[r²SCAN+rVV10] wurtzite GaN with 4.17% Li and 8.33% Zr on the cation sublattice, 0 GPa, Ga42Zr4Li2N48 quasirandom supercell, single configuration, one polar domain (remark: not checked against measurements): piezoelectric coefficient e33 = 1.09 C/m2, piezoelectric coefficient e31 = -0.47 C/m2, piezoelectric coefficient e15 = -0.31 C/m2, e31,eff of a substrate-clamped thin film = -0.82 C/m2